Calculated properties

| formula | symmetry | case | method | remark | energy of substitution [eV] |
|---|---|---|---|---|---|
| CaTiGe2O7 | C2 | P substituting for O (site 2 of 4), 1 in 21 | HSE06 | doubtful: it includes the strain energy of another functional's geometry | 6.0 |
| hafnium triselenide | P2$_1$/m | C substitutional on Se (site 1 of 3), 1 in 24 | r²SCAN+D3(BJ) | - | 3.8 |
| Hf3ZrS7Te | P3m1 | Ta substituting for Zr, 1 in 4 | rVV10 | - | 1.7 |
| Sc$_4$Au$_3$Sn | R$\bar{3}$m | Zn substitutional on Sn, 1 in 4 | HSE06 | - | 0.3 |
| V$_3$CoNi$_2$Si$_3$ | P3m1 | As substitutional on Si (site 2 of 3), 1 in 12 | PBEsol | doubtful: the cells may be in different spin or electronic states, so their differences needn't come from the stated change | 0.4 |
| Sc$_6$Al$_2$CO | Fm$\bar{3}$m | Ga substitutional on Al, 1 in 8 | PBEsol | - | -0.4 |
| In$_3$Ga$_2$Al$_3$As$_8$ | Cm | Sn substitutional on Ga (site 1 of 2), 1 in 6 | OFR2 | doubtful: it includes the strain energy of another functional's geometry | 1.1 |
| CaAl2Te4 | Cccm | Ge substituting for Al, 1 in 12 | PBEsol | - | 1.4 |
| In5AlAs2Sb4 | P1 | Te substituting for Sb (site 2 of 4), 1 in 12 | HSE06 | doubtful: it includes the strain energy of another functional's geometry | 0.2 |
| Ti$_3$TaAl$_2$C$_2$ | P3m1 | Ag substitutional on Ti (site 2 of 3), 1 in 12 | PET-MAD-S 1.6 (machine-learned potential) | - | 3.8 |
| triclinic bismuth orthotantalate | - | Ge substitutional on Ta (site 1 of 2), 1 in 4 | SevenNet-l3i5 (machine-learned potential) | - | 5.9 |
| W$_3$Mo$_3$Al$_2$ | R32 | Ga substitutional on Al, 1 in 8 | MACE-MPA-0 (machine-learned potential) | - | 0.4 |
| CoCuAl4 | P3m1 | Ga substituting for Al (next to 9 Al and 3 Cu), 1 in 16 | HSE06 | doubtful | 0.1 |
| YV$_6$Sn$_6$ | P6/mmm | Sb substitutional on Sn (6-fold site), 1 in 18 | LDA | doubtful: it includes the strain energy of another functional's geometry | -0.3 |
| Ca$_4$BiTe$_2$Br | I4/mmm | Se substitutional on Te, 1 in 10 | r2SCAN | - | -0.6 |
| fergusonite LaNbO4 | C2/c | S substituting for O (site 2 of 2), 1 in 16 | BEEF-vdW | doubtful: it includes the strain energy of another functional's geometry | 3.6 |
| MoAs2 | C2/m | Se substituting for Mo, 1 in 12 | r²SCAN+rVV10 | - | 3.5 |
| Ca$_4$PdO$_6$ | R$\bar{3}$c | S substitutional on O, 1 in 24 | r²SCAN+D3(BJ)-ATM | doubtful: it includes the strain energy of another functional's geometry | 2.8 |
| Pd$_3$Au$_2$In$_3$ | P6$_3$/mcm | Hg substitutional on Au, 1 in 8 | r2SCAN | - | 0.3 |
| CeNiAs | P-6m2 | Si substituting for As, 1 in 8 | PET-OMat-S (machine-learned potential) | - | 0.7 |
| Mg$_4$Pt$_2$InAl | P$\bar{6}$m2 | Zn substitutional on In, 1 in 4 | r²SCAN+SOC | - | 0.0 |
| W$_4$STe$_7$ | P3m1 | I substitutional on Te (site 1 of 7), 1 in 28 | vdW-DF2 | doubtful: it includes the strain energy of another functional's geometry | 0.7 |
| lead tetroxide | P4$_2$/mbc | Se substitutional on O (site 2 of 2), 1 in 16 | r2SCAN | - | 2.2 |
| wurtzite-stannite Cu$_2$CdSiS$_4$ | - | Au substitutional on Si, 1 in 4 | PBEsol | - | 3.4 |
| Sc$_4$InGaN$_2$ | P$\bar{6}$m2 | S substitutional on N, 1 in 8 | HSE06 | - | 0.7 |
| potassium trichloride | P$\bar{1}$ | Te substitutional on Cl (4-fold site), 1 in 24 | PBEsol | - | 0.9 |
| ScZrS | P4/nmm | Sb substitutional on Sc, 1 in 8 | LDA | doubtful: it includes the strain energy of another functional's geometry | 2.0 |
| BaAuZnIn | R3m | Ge substitutional on In, 1 in 8 | PBEsol | - | 0.1 |
| Y$_3$Sc$_2$Al$_2$N$_7$ | C2/m | O substitutional on N (next to 3 Al and 3 Y), 1 in 21 | HSE06 | doubtful: it includes the strain energy of another functional's geometry | -2.9 |
| Mg$_2$Ni$_3$As | P6$_3$/mmc | Ag substitutional on Mg, 1 in 12 | PBEsol | - | 0.9 |
| MgSc$_2$Zr | P4/mmm | W substitutional on Zr, 1 in 8 | PET-MAD-S 1.6 (machine-learned potential) | - | 1.0 |
| calcium iridate | Cmcm | Sb substitutional on Ir, 1 in 6 | PBEsol | - | -2.1 |